Computed values

## orthorhombic intermetallic ScCuAu2 (Pmmn)
r2SCAN results
L*: 76
CIELAB a*: 8
CIE 1976 b* coordinate: 7
CIE 1976 a,b chroma: 10

## rhombohedral Li2BaV2O7 (lithium barium vanadium oxide) (R32)
r2SCAN results
heat of formation: -2.7 eV/atom

## triclinic Ca5Y7Al16Cr2Si2O48 (P1)
r2SCAN+U results
mean Ca Bader volume: 11.0 Å3
mean Y Bader volume: 11.8 Å3
mean Al Bader volume: 3.4 Å3
mean Cr Bader volume: 6.5 Å3
mean Si Bader volume: 2.9 Å3
mean O Bader volume: 13.7 Å3

## triclinic C22H16N2O2 (P-1)
r2SCAN+rVV10 results
hole mass 3° off the a-axis: 5.0 m₀
valence-band hole effective mass at an angle of 10° to c: 32 m₀

## K3ScF6 (P21/c)
r2SCAN results
r2SCAN band gap before spin-orbit correction: 7.67 eV

## orthorhombic K2Nd(NO3)5·2H2O (Fdd2)
r2SCAN results
electric field gradient Vzz at K: 0.97 ×10²¹ V/m²
asymmetry parameter η of the K EFG tensor: 0.63
unsigned quadrupole coupling constant (QCC) of K: 1.41 MHz
frequency of the uppermost K NQR line: 0.750 MHz

## tetragonal intermetallic V2NiRh (I4/mmm)
r2SCAN results
minimum nickel–rhodium bond distance d_min: 2.60 Å
closest V–V contact distance: 2.60 Å

## C11H12N2O4S (P-1)
r2SCAN+rVV10 results
minimum carbon–hydrogen bond distance d_min: 1.08 Å
minimum carbon–nitrogen bond distance d_min: 1.33 Å
closest C–C contact distance: 1.38 Å
minimum carbon–oxygen bond distance d_min: 1.38 Å
minimum oxygen–sulfur bond distance d_min: 1.43 Å

## KSrF3 (Pnma)
r2SCAN results
mean atoms-in-molecules (AIM) charge on K: 0.89 e
mean atoms-in-molecules (AIM) charge on Sr: 1.70 e
mean atoms-in-molecules (AIM) charge on F: -0.86 e

## orthorhombic intermetallic Ti3TaMn4 (Pmmm)
r2SCAN results
volume dependence of the magnetic moment, ∂ln m/∂ln V: 4.14
bulk modulus B: 141 GPa

## AlAsS3 (C2/m)
r2SCAN+rVV10 results
me*: 0.42 m₀

## tetragonal intermetallic RhPd5 (P4/mmm)
r2SCAN results
orbital-resolved DOS at EF for Rh 4d (eV⁻¹ per Rh atom): 1.08
orbital-resolved DOS at EF for Pd 4d (eV⁻¹ per Pd atom): 1.05

## orthorhombic intermetallic Hf2Zn3Ga3 (Pmmm)
r2SCAN results
L*: 79
CIELAB a*: -2
CIE 1976 b* coordinate: -2
CIE 1976 a,b chroma: 3

## orthorhombic SrNp2F11 (strontium neptunium fluoride) (Ibam)
r2SCAN+U results
average volume per atom: 18 Å³ per atom

## orthorhombic La2MoC2 (lanthanum molybdenum carbide) (Pnma)
r2SCAN results
electric field gradient Vzz at Mo: 19.9 ×10²¹ V/m²
asymmetry parameter η of the Mo EFG tensor: 0.87
unsigned quadrupole coupling constant (QCC) of Mo: 10.6 MHz
frequency of the uppermost Mo NQR line: 2.86 MHz

## tetragonal BaRu2Ga2B (barium ruthenium gallium boride) (P4/mmm)
r2SCAN results
Ba 5p orbital occupancy per atom: 5.9
Ba 5p-band center vs. EF (occupied states): -13.32 eV
Ru 4d orbital occupancy per atom: 7.4
Ru 4d-band center vs. EF (occupied states): -2.49 eV
Ga 4s orbital occupancy per atom: 1.3
Ga 4s-band center vs. EF (occupied states): -6.38 eV

## CaAu4Sn5 (Immm)
r2SCAN results
L*: 83
CIELAB a*: -1
CIE 1976 b* coordinate: 8
CIE 1976 a,b chroma: 8

## tetragonal ScCo2NiC (scandium cobalt nickel carbide) (P4/mmm)
r2SCAN results
interband contribution to ε2 at 0.5 eV: 19
interband contribution to ε2 at 0.75 eV: 13
interband contribution to ε2 at 1 eV: 16
interband contribution to ε2 at 1.25 eV: 21
interband contribution to ε2 at 1.5 eV: 18
interband contribution to ε2 at 2 eV: 15

## monoclinic RbInP2Se7 (C2)
r2SCAN+rVV10 results
electric field gradient Vzz at Rb: 3.13 ×10²¹ V/m²
asymmetry parameter η of the Rb EFG tensor: 0.99
unsigned quadrupole coupling constant (QCC) of Rb: 10.1 MHz
frequency of the uppermost Rb NQR line: 5.82 MHz
electric field gradient Vzz at In: -2.48 ×10²¹ V/m²
asymmetry parameter η of the In EFG tensor: 0.36

## tetragonal Cr5As4 (chromium arsenide) (I4/m)
r2SCAN results
density of states at the Fermi level: 0.40 per eV per atom

## Y3Cu (Cmcm)
r2SCAN results
Y 4d orbital occupancy per atom: 2.1
Y 4d-band center vs. EF (occupied states): -1.25 eV
Cu 3d orbital occupancy per atom: 9.7
Cu 3d-band center vs. EF (occupied states): -3.40 eV

## BaSn2Bi (Cmcm)
r2SCAN+rVV10 results
L*: 85
CIELAB a*: 0.00
CIE 1976 b* coordinate: 8
CIE 1976 a,b chroma: 8

## Rb3La2NpSe6 (C2/m)
HSE06 results
theoretical Eg^dir: 2.33 eV

## monoclinic Ta2Se3 (tantalum selenide) (C2/m)
r2SCAN results
density of states at the Fermi level: 0.33 per eV per atom